DFT results

ReTcZn (P-3m1) by r²SCAN -> net magnetization 0.00 μB/atom
Rb$_5$BrF$_4$ (R$\bar{3}$m) by r²SCAN -> net magnetization 0.00 μB/atom
Li$_5$NbSi$_2$O$_9$ (P1) by r²SCAN -> net magnetization 0.00 μB/atom
ordered PbBr$_{0.5}$Cl$_{1.5}$ (P2$_1$/m) by r2SCAN+rVV10 -> net magnetization 0.00 μB/atom
Ge$_3$Si$_2$O(PO$_4$)$_6$ (P$\bar{3}$1c) by r²SCAN -> net magnetization 0.00 μB/atom
ScNbAs$_2$ (P6$_3$/mmc) by r²SCAN -> net magnetization 0.00 μB/atom
Na$_7$Hf$_6$F$_{31}$ (R$\bar{3}$) by r²SCAN -> net magnetization 0.00 μB/atom
LiMgBr$_3$ (R$\bar{3}$) by r2SCAN+rVV10 -> net magnetization 0.00 μB/atom
LiSi (I4$_1$/a) by r²SCAN -> net magnetization 0.00 μB/atom
cesium magnesium bromide (CsMgBr3) (Pm-3m, no. 221) by r²SCAN -> net magnetization 0.00 μB/atom
CdPo (F$\bar{4}$3m) by r²SCAN -> net magnetization 0.00 μB/atom
MoO3 (Pc) by r²SCAN -> net magnetization 0.00 μB/atom
SbCl (P2$_1$/m) by r2SCAN+D4 -> net magnetization 0.00 μB/atom
Zn$_4$TiSnO$_8$ (Pmc2$_1$) by r²SCAN -> net magnetization 0.00 μB/atom
LaLu5Rh4 (P4/mmm) by r²SCAN -> net magnetization 0.00 μB/atom
BiAl(BO3)2 (#167) by r²SCAN -> net magnetization 0.00 μB/atom